{"compound": "amorphous HfO2 on amorphous In3GaZn2O8", "system": "model's only Ga atom bonded to six O in the amorphous In3GaZn2O8 in a stack", "method": "PBEsol on HSE06 geometries", "remark": "atoms' shifts narrowly missed their lab check; one small model of the interface", "initial-state Ga 2p binding energy minus the mean value inside amorphous In3GaZn2O8 [eV]": 0.00}